First-principles data

When the etch step (*N)2SiF2 + HCl(g) → (*N)SiClF2 + *NH (HCl breaking the Si-N back bond; once the site has reacted with 1 HF; the site also has a dative bond to *NH2) on β-Si3N4(0001) with F and NH coverages of 6.0 and 6.0 nm⁻² (supercell cross-section 1.50 nm²) is calculated with r2SCAN+rVV10 (remark: other bonds change too), the dipole change Δμ per cell along the outward surface normal (adsorbed-product state minus starting surface) is 0.05 e Å.
When the reaction Ta-O-H* + ZnEt2 → Ta-O-ZnEt* + C2H6 (next cycle's ligand exchange; following O-H* + TaCl5 → O-TaCl4* + HCl and then O-TaCl4* + H2O → O-TaCl3(OH)* + HCl and then O-TaCl3(OH)* + H2O → O-TaCl2(OH)2* + HCl and then O-TaCl2(OH)2* + H2O → O-TaCl(OH)3* + HCl and then O-TaCl(OH)3* + H2O → O-Ta(OH)4* + HCl; the grafted Ta is bonded to one O and one OH of the surface) on α-cristobalite SiO2(101) with 4.9 single silanols per nm² (1.63 nm² cell) is calculated with r2SCAN+rVV10, the Δμ_⊥ per cell after the step vs. the surface before it (positive outward, any gas product removed) is 0.02 e Å.
When the etch step (*Si)SiH3 → *SiH + SiH2(g) (SiH2 leaving; once the site has reacted with 2 H2) on H/Si0.5Ge0.5(100)-(2×1) at a coverage of one H on each dimer atom (at the Si whose 1.48 Å and 2.35 Å bonds rupture, initially bound to H at 1.48, 1.49 and 1.49 Å and to Si at 2.35 Å, lateral cell area 1.22 nm²) is calculated with r2SCAN+rVV10 (remark: may include the relief of strain in an etched pit; one random arrangement of the alloy), the change in supercell dipole along the outward surface normal, from the pre-reaction surface to the post-reaction surface free of gaseous products is 0.03 e Å.
We ran r2SCAN+rVV10 on the etch step (*Si)2(*SiH)Si• + IF5(g) → (*Si)2(*SiH)SiF + IF4(g) (the dangling bond taking F from IF5) on Si(100)-(2×1), with one H on each dimer atom (1.18 nm² cell) and found that its outward dipole moment of the cell at the TS relative to the unreacted surface is 0.07 e Å, its Hirshfeld charge on the reacting Si atom at the transition state is 0.06 e, its Hirshfeld charge on the reacting I atom at the transition state is 0.92 e and its Hirshfeld charge on the reacting F atom at the transition state is -0.16 e.
When the reaction O-H* + TiCl4 → O-TiCl3* + HCl (first ligand exchange) on hydroxylated monoclinic HfO2(001), with 7.6 bridging OH per nm² (1.06 nm² cell) is calculated with r2SCAN+rVV10, the Δμ_⊥ per cell after the step vs. the surface before it (positive outward, any gas product removed) is -0.56 e Å.
We ran r2SCAN+rVV10 on the reaction B(C2H5)3(g) → B(C2H5)2* + C2H5* (dissociative adsorption; B(C2H5)2 goes to the N atom and C2H5 to the Al atom) at two bonded surface atoms (bare Al and bare N) on bare AlN (10-10) surface (slab area 1.23 nm² per cell) and found that its outward dipole moment of the cell at the transition state relative to the unreacted surface is 0.30 e Å and its Δμ_z (outward), adsorbed-product state minus pre-step surface is 0.29 e Å.
When the etch step *Zn + *OH + HI(g) → *Zn-I + H2O(g) (HI turning OH into H2O) on hydroxylated wurtzite ZnO(10-10), with 3.0 terminal OH, 3.0 bridging OH and 3.0 H2O per nm² (supercell cross-section 1.34 nm²) is calculated with r2SCAN+rVV10, the change in supercell dipole along the outward surface normal, from the pre-reaction surface to the post-reaction surface free of gaseous products is -0.26 e Å.
When a neutral Al atom on Si's site in hydrogen-covered Si(001) with a (2×1) reconstruction (slab area 2.36 nm² per cell) is calculated with r2SCAN+rVV10, the change in the cell's outward dipole (with Al in the top atomic layer, from the slab with Al in the ninth atomic layer) is -0.39 e Å, the change in the cell's outward dipole (with Al in the third atomic layer (between the dimer rows), from the slab with Al in the ninth atomic layer) is -0.31 e Å, the change in the cell's outward dipole (with Al in the third atomic layer (under a dimer row), from the slab with Al in the ninth atomic layer) is -0.35 e Å, the change in the cell's outward dipole (with Al in the fourth atomic layer (under a dimer row), from the slab with Al in the ninth atomic layer) is -0.27 e Å, the change in the cell's outward dipole (with Al in the sixth atomic layer, from the slab with Al in the ninth atomic layer) is -0.15 e Å and the change in the cell's outward dipole (with Al in the top atomic layer, without that site's H, from the slab with Al in the ninth atomic layer) is 0.05 e Å.